[r2SCAN with HSE06 band edges] rutile magnesium fluoride (P4₂/mnm), Znᵢ (remark: a lower state may be missing; the guest may have taken a host atom's site; an unsure finite-size correction; the host's gap may be too narrow): trap level E_t − E_v (2+/0) = 6.48 eV, trap depth E_c − E_t (2+/0) = 2.99 eV
[HISS] 4H-silicon carbide, (Va_Si–Va_Si) defect complex, at the h site of Si and the k site of Si, spin moment 6 μB in charge state -2 and 5 μB in charge state -3, metastable in charge states -2 and -3 (remark: the same atoms are lower as another defect; the pair isn't bound at some charges; this method missed its lab check): trap level E_t − E_v (2-/3-) = 3.00 eV, trap depth E_c − E_t (2-/3-) = 0.68 eV
[r2SCAN] β-gallium oxide, Cᵢ, total magnetization (μB): 1 for q = +3, 0 for q = +2, metastable minimum for q = +3 (remark: one charge is never the lowest (negative U); this method missed its lab check): trap level E_t − E_v (3+/2+) = 0.15 eV, trap depth E_c − E_t (3+/2+) = 2.87 eV
[r2SCAN with HSE06 band edges] alpha-alumina (R-3c), Auᵢ (remark: a lower state may be missing; spin-orbit coupling matters here, and is left out; less sure for a partly filled d or f shell; the carriers may be the host's own; the host's gap may be too narrow; the guest may have taken a host atom's site): trap level E_t − E_v (2+/+) = 3.10 eV, trap depth E_c − E_t (2+/+) = 5.01 eV, trap level E_t − E_v (+/-) = 5.67 eV, trap depth E_c − E_t (+/-) = 2.44 eV